* cadmium metastannate in C2/m, ε$_{biax}$ = -2.4% in the (100) plane: DFT-PBEsol strain energy per atom 8.453 meV per atom, mean in-plane stress σ$_{∥}$ (positive = tensile) -4.024 GPa
* ordered Hf$_{0.5}$Zr$_{0.5}$O$_{2}$ in Pc, uniaxially strained by -2.4% along [001], zero transverse strain: SevenNet-0 (machine-learned potential) strain energy per atom 7.273 meV per atom, uniaxial tensile stress (negative in compression) -8.692 GPa
* ordered Sn$_{0.5}$Ge$_{0.5}$ in Imm2, ε$_{biax}$ = +2% in the (010) plane: GFN1-xTB (tight binding) strain energy per atom 5.285 meV per atom, mean in-plane stress σ$_{∥}$ (positive = tensile) 1.531 GPa
* In3AlN4 in Pm, -1.5% biaxial strain in the (001) plane: GFN1-xTB (tight binding) strain energy per atom 3.289 meV per atom, mean in-plane stress σ$_{∥}$ (positive = tensile) -2.096 GPa
* MoP in P-6m2, +2% biaxial strain in the (10-10) plane: SevenNet-l3i5 (machine-learned potential) strain energy per atom 11.77 meV per atom, mean in-plane stress σ$_{∥}$ (positive = tensile) 6.369 GPa
* CsKNO$_{8}$I in I$\bar{4}$m2, -1.2% [110] uniaxial strain: PET-MAD-S 1.6 (machine-learned potential) strain energy per atom 0.102 meV per atom, uniaxial tensile stress (negative in compression) -0.210 GPa
* PdNi$_{2}$ in Immm, +1.5% [001] uniaxial strain: MACE-MPA-0 (machine-learned potential) strain energy per atom 1.181 meV per atom, uniaxial tensile stress (negative in compression) 1.923 GPa
* ordered Ge$_{0.2}$Si$_{0.8}$C in Cm, ε$_{biax}$ = +3% in the (100) plane: PET-OMat-S (machine-learned potential) strain energy per atom 20.54 meV per atom, mean in-plane stress σ$_{∥}$ (positive = tensile) 9.690 GPa